| Formula | Space group | System | Functional | Result |
|---|---|---|---|---|
| CdSnSeTe | P-6m2 | - | r²SCAN+D3(BJ) | density of states N(E) averaged over approximately E_F ± 0.2 eV 0.160 states/eV per atom |
| In2NAs | R3m | -0.8% biaxial strain in the (0001) plane | PBE | density of states N(E) averaged over approximately E_F ± 0.2 eV 0.149 states/eV per atom; energy relative to the unstrained structure 1.208 meV atom⁻¹; half-trace of the in-plane stress tensor (compression negative) -0.978 GPa |
| L12 Pt3Al | - | +0.8% biaxial strain in the (001) plane | r2SCAN | density of states N(E) averaged over approximately E_F ± 0.2 eV 0.659 states/eV per atom; average v_F 3.959 10⁵ m/s; energy relative to the unstrained structure 2.055 meV atom⁻¹; half-trace of the in-plane stress tensor (compression negative) 2.613 GPa |
| Sr2RuNbO6 | #87 | - | PBE | density of states N(E) averaged over approximately E_F ± 0.2 eV 0.336 states/eV per atom; spin polarisation in the vicinity of the Fermi level -87.73 %; largest atomic spin magnetic moment 0.601 Bohr magnetons |
| HfTaN2 | #160 | on the lattice of HfZrN2 | PBE | density of states N(E) averaged over approximately E_F ± 0.2 eV 0.461 states/eV per atom; average v_F 4.821 10⁵ m/s |
| CdMn2SnO6 | #146 | on the lattice of CoMn2SnO6 | BLYP | density of states N(E) averaged over approximately E_F ± 0.2 eV 0.378 states/eV per atom; spin polarisation in the vicinity of the Fermi level 88.41 %; largest atomic spin magnetic moment 3.611 Bohr magnetons |
| TiSnN2 | R-3m | at 7.5 GPa | r2SCAN | density of states N(E) averaged over approximately E_F ± 0.2 eV 0.158 states/eV per atom; average v_F 2.892 10⁵ m/s |
| AgCu3Ni2Sn2 | Amm2 | at 16 GPa | LDA | density of states N(E) averaged over approximately E_F ± 0.2 eV 0.381 states/eV per atom |